Simulation summary

Lu2MoWN6 [R3] by LDA (remark: doubtful: it includes the strain energy of another functional's geometry) => energy of mixing from LuWN3 and LuMoN3 in the R3c structure 2.126 meV/atom